formula  space group  system  method  remark  result
MgHgSe2  P-4m2  Mg vacancy  HSE06 hybrid DFT  further charges may be stable  (4+/2+) charge transition level above the VBM 0.05 eV; (4+/2+) charge transition level below the CBM 1.46 eV; (2+/0) charge transition level above the VBM 0.60 eV; (2+/0) charge transition level below the CBM 0.91 eV; (0/2-) charge transition level above the VBM 0.92 eV; (0/2-) charge transition level below the CBM 0.59 eV
Ca1 O5 Se2  Pbca  lanthanum on the calcium site (La$_{Ca}$)  r2SCAN with HSE06 band edges  further charges may be stable  300 K emission peak width (FWHM) for capture of a VBM hole by the 0 charge state 0.80 eV
Hf3 P3 Pd4  Pnma  (101) surface, top layer P, then Hf  r2SCAN meta-GGA  -  electron work function 4.6 eV
Ga3AlN4  P-43m  N on Al's site  HSE06 hybrid DFT  -  (2+/+) charge transition level above the VBM 1.06 eV; (2+/+) charge transition level below the CBM 2.57 eV; (+/0) charge transition level above the VBM 2.24 eV; (+/0) charge transition level below the CBM 1.39 eV; (0/-) charge transition level above the VBM 2.54 eV; (0/-) charge transition level below the CBM 1.09 eV
CuAu-ordered InGaP2  P-4m2  interstitial P, in the growth that favours it most  r2SCAN with HSE06 band edges  -  formation energy at the VBM for charge state +3 2.15 eV; formation energy at the VBM for charge state +2 2.45 eV; formation energy at the VBM for charge state +1 1.82 eV; formation energy at the VBM for charge state 0 2.69 eV; formation energy at the VBM for charge state -1 3.86 eV
Fe1 Ge2  C2/m  (10-1) surface, top layer Ge, then Ge and Fe  r2SCAN meta-GGA  -  surface relaxation Δz of the outer Ge atoms (relative to the slab center, outward positive) -0.08 Å
K2 O5 Si2  Cc  hydrogen interstitial (H$_{i}$)  r2SCAN with HSE06 band edges  -  number of unpaired electrons (q = +1) 0.00; number of unpaired electrons (q = 0) 1; number of unpaired electrons (q = -1) 0.00
monoclinic Cu$_2$GeS$_3$  -  (11-1) surface, top layer CuGe, then 2 S and CuGe, from the bulk band edges  HSE06 hybrid DFT  -  E$_{vac}$ − E$_{VBM}$ 5.2 eV
(110)-oriented Cs2IrCl6 surface  Fm-3m, cubic  top layer 2 Cl, then Cs2IrCl2, from the bulk band edges  HSE06 hybrid DFT  -  CBM depth below vacuum 5.8 eV
Rh$_2$O$_3$(II)  -  (001) surface, top layer a half layer of O, then O and Rh  r2SCAN meta-GGA  -  surface energy σ 1.9 J/m²
quartz (SiO$_2$)  P3$_2$21  chromium on the silicon site (Cr$_{Si}$)  r2SCAN with HSE06 band edges  -  ZPL (h⁺ capture at q = -1) 5.07 eV; lattice reorganization energy λ (h⁺ capture, initial q = -1) 1.44 eV; average vibrational quantum for hole capture by a center of charge -1 95 meV; crossing-point barrier for nonradiative multiphonon hole capture by the center in charge state -1 2.29 eV; vertical emission energy for radiative hole capture by the -1 state 3.63 eV; 300 K emission peak width (FWHM) for capture of a VBM hole by the -1 charge state 0.89 eV
Si-I  -  carbon–iron defect pair (C$_{Si}$–Fe$_{i}$)  HSE06 hybrid DFT  shallow levels aren't counted  highest stable charge state q$_{max}$ 1 e; min. stable charge state 0 e